We ran PET-MAD-S 1.6 (machine-learned potential) on RhTi3W2 (I4/mmm) (ordered I4/mmm structure with 56% unlike-atom pairs) and found that its volume is 16 Å³/atom.